Crystal & Space group & Method & E − E(P6422) [meV/atom] \\
\hline
VSi2 & Fm-3m & MACE-MPA-0 (machine-learned potential) & 711.3 \\